rev-vdW-DF2 gives TaPbS2 (Cmcm) an electronic DOS in a window of about ±0.4 eV centered on the Fermi energy of 0.344 states/eV per atom.
AM05 gives the NbTiC(11-20) surface (R3m, No. 160) (film 7.7 angstroms in thickness) (remark: doubtful: it includes the strain energy of another functional's geometry) a surface energy σ of 3.34 J/m^2.
DFT (LDA) predicts that a neutral As-on-Ga antisite (site 1 of 4) in Al4Ga4AsSb7 (P1, No. 1) (32-atom simulation cell) has a calculated largest spacing between adjacent energy levels near the Fermi level of 0.219 eV and a calculated energy gap between occupied and unoccupied states of 0.219 eV.
hybrid DFT (HSE06) predicts that a neutral O vacancy in Fr2MoOCl5 (I4mm) (36-atom cell) has a calculated largest spacing between adjacent energy levels near the Fermi level of 1.886 eV, a calculated energy gap between occupied and unoccupied states of 1.886 eV, a net spin magnetization integrated over the cell of 6 Bohr magnetons and a maximum local spin moment of 2.179 Bohr magnetons.
DFT (PBEsol) gives NbHf2VC4 (C2/m, No. 12) a frequency of the lowest Γ-point optical mode (negative values denote imaginary frequencies) of 151.5 1/cm.
WC predicts that 2H-Ag has an electronic DOS in a window of about ±0.4 eV centered on the Fermi energy of 0.281 states/eV per atom.
hybrid DFT (HSE06) predicts that antifluorite Mg2C has a calculated E_gap of 1.41 eV.
DFT (PBEsol) predicts that a (110) slab of LaCaS2 (around 12 Å thick, {100} surface in the parent cubic setting, substitutional Mg on the outermost Ca sites) has a workfunction of 2.64 eV.
DFT (r2SCAN) gives the CaCsSbBr6(11-20) surface (P312, No. 149) (film 7.3 angstroms in thickness) a calculated E_gap of 3.04 eV.
SevenNet-l3i5 (machine-learned potential) gives a neutral vacant Sb site in Mg2Ba2Sb2O (P63/mmc, No. 194) (42-atom simulation cell, with respect to the elemental phases) a defect formation enthalpy ΔHf of 2.59 eV.
BEEF-vdW predicts that the (010) surface of IrPdSi2 (Pmc21) (12.1 Å film) has an electronic DOS in a window of about ±0.2 eV centered on the Fermi energy of 0.228 states/eV per atom.
DFT (r2SCAN) gives the TaHfSi2C4(11-20) surface (P3m1, No. 156) (film 4.9 angstroms in thickness) a ⟨dNN⟩ of 1.920 Å, an extent of the slab's atomic coordinates along the surface normal of 3.601 Å and a minimum interatomic distance of 1.809 Å.
SevenNet-l3i5 (machine-learned potential) predicts that a Hf substitutional in alpha-Sn (1 of 32 replaced) has a substitution energy E_sub of 1.56 eV.
HSE06+D3 predicts that a free-standing 2D crystal of ZrS2I2 (P-1, No. 2) (3-layer slab) has an energy of cleavage of 0.16 J/m^2.
hybrid DFT (HSE06) gives the TlRb2Br3(001) surface (Immm, No. 71) (film 14.3 angstroms in thickness) a calculated E_gap of 4.39 eV.
DFT (r2SCAN) predicts that a neutral Co vacancy in NbRhCo4 (F-43m) (24-atom cell) has an electronic DOS in a window of about ±0.4 eV centered on the Fermi energy of 0.947 states/eV per atom, a spin polarization P close to the Fermi level of -53.23 %, a net spin magnetization integrated over the cell of 26.25 Bohr magnetons and a maximum local spin moment of 1.890 Bohr magnetons.
rVV10 gives a neutral vacant Se site (site 3 of 7) in Hf4SSe7 (Pm, No. 6) (24-atom simulation cell) a calculated energy gap between occupied and unoccupied states of 0.000 eV.
DFT (r2SCAN) predicts that Al on the Co site in AuCo4Zr (F-43m, No. 216) (1 of 16 replaced) (remark: doubtful) has a net spin magnetization integrated over the cell of 22.7 Bohr magnetons.
hybrid DFT (HSE06) predicts that the HgBa2O2Br2(010) surface (C2/m, No. 12) (film 8.5 angstroms in thickness) has a ⟨dNN⟩ of 2.493 Å, an extent of the slab's atomic coordinates along the surface normal of 6.415 Å and a minimum interatomic distance of 1.965 Å.
mBEEF gives Cd on the Al site (6-fold site) in Al7Ag2CaSr2 (C2/m, No. 12) (1 of 21 replaced) (remark: doubtful: it includes the strain energy of another functional's geometry) a substitution energy E_sub of 0.11 eV.
vdW-DF3-opt1 gives a neutral Ru-on-Ti antisite in RuTiBa2O6 (Fm-3m, No. 225) (40-atom simulation cell, with respect to the elemental phases) a defect formation enthalpy ΔHf of 7.16 eV.
HISS gives Pd on the Rh site (next to 4 Mg, 6 Rh and 4 Ti) in Rh3Ti2Mg (P4/mmm, No. 123) (1 of 12 replaced) an electronic DOS in a window of about ±0.4 eV centered on the Fermi energy of 0.454 states/eV per atom.
N12 gives a neutral P interstitial in Ca2GeP2 (Cmc21) (30-atom cell, from the pure elements) (remark: doubtful: it includes the strain energy of another functional's geometry) a defect formation enthalpy ΔHf of 0.77 eV.
HISS gives the ZnZrSc4(110) surface (P4/mmm, No. 123) (film 6.8 angstroms in thickness) a workfunction of 3.24 eV.